Simulation summary

According to r²SCAN, RuCoNiSi6 [No. 156] (at 3 gigapascals) has a DOS within ~0.2 eV of EF of 0.302 states/eV per atom. At the DFT-LDA level, L12 Ni3Si shows a cell volume per atom of 10.1 Å3/atom. At the r²SCAN level, YPb3 [Pm-3m] (remark: doubtful) shows a DOS within ~0.2 eV of EF of 0.516 states/eV per atom. At the MACE-MPA-0 (machine-learned potential) level, Zr2Al3C4 [No. 194] (+1% [11-20] uniaxial strain) shows a cell volume per atom of 12.1 Å3/atom. At the GGA-PBEsol level, Zn6S5Se [No. 156] ((0001) biaxial strain, ε = -1.5%) shows a strain along the (0001) plane normal of 0.977 %. According to DFT-LDA, GeBi3SbS7 [No. 156] has a cell volume per atom of 23.1 Å3/atom. According to GGA-PBE, PtAgCu2 [R-3m] (+1.6% uniaxial strain along [0001], other dimensions held) has a DOS within ~0.2 eV of EF of 0.374 states/eV per atom and an axial stress under uniaxial loading (tensile positive) of 3.470 GPa. At the GGA-PBE level, V2S5 [No. 65] (at 1.5 gigapascals) shows a lattice parameter a of 4.589 angstrom, a b of 14.63 angstrom, a lattice parameter c of 4.490 angstrom, a density ρ of 2.889 g cm⁻³, a nearest-neighbor distance averaged over all atoms of 2.254 angstrom and a shortest bond length from S to its first coordination sphere of 2.196 angstrom. In the lab, V2S5 (phase not stated) at ambient pressure shows a density of 3 g/cm³ (288 to 298 K). At the revTPSS level, W2MoGe3Si3 [No. 107] shows a cell volume per atom of 14.1 Å3/atom. At the GGA-PBEsol level, Sn3GeSe4 [No. 139] shows a formation energy from the elements of -0.37 eV per atom. According to DFT-LDA, Si2GeO6 [No. 21] ((001) biaxial strain, ε = +2%) has a cell volume per atom of 14.6 Å3/atom. According to GGA-PBEsol, TaSbV2O10 [No. 75] ((001) biaxial strain, ε = +0.8%) has an effective mass of electrons of 1.18 m₀.